Simulation summary

Calculations on Fr2MoOCl5 (I4mm) with HISS yield an incompressibility of 9 GPa.
Calculations on HfWO4 (I41md) with DFT-PBEsol yield an incompressibility of 254 GPa.
With DFT-PBEsol, we obtain for SrZrP2O8 (P-3) an incompressibility of 70 GPa.
Calculations on BaSrAu2 (P4/mmm) with DFT-PBEsol yield an incompressibility of 42 GPa.
Calculations on YCuAu4 (R3m) with PET-MAD-S 1.6 (machine-learned potential) yield an incompressibility of 118 GPa.
Calculations on GaAlB2N4 (Cm) with DFT-PBEsol yield an incompressibility of 260 GPa.
With PET-OMAD-S (machine-learned potential), we obtain for VMo (Fd-3m) an incompressibility of 215 GPa.
With DFT-PBEsol, we obtain for TiMo3CN (Imm2) an incompressibility of 268 GPa.
With PET-MAD-S 1.6 (machine-learned potential), we obtain for AgGaSTe (Cc) an incompressibility of 50 GPa.
Calculations on Mg2Zn5S7 (R3m) with DFT-PBEsol yield an incompressibility of 71 GPa.
Calculations on NaSrIrH6 (F-43m) with SevenNet-l3i5 (machine-learned potential) yield an incompressibility of 42 GPa.
Calculations on BaAgAl6 (P4/mmm) with DFT-PBEsol yield an incompressibility of 65 GPa.
With AM05, we obtain for Rb2SiH6 (Fm-3m) an incompressibility of 17 GPa.
With MACE-MPA-0 (machine-learned potential), we obtain for YTiAl4 (F-43m) an incompressibility of 104 GPa.
With PET-OMat-S (machine-learned potential), we obtain for PbHgSSe (P3m1) an incompressibility of 40 GPa.
With PET-OMAD-S (machine-learned potential), we obtain for lonsdaleite (C) (P6_3/mmc) an incompressibility of 429 GPa. In experiments on C (diamond, Fd-3m), the bulk modulus is 442 GPa.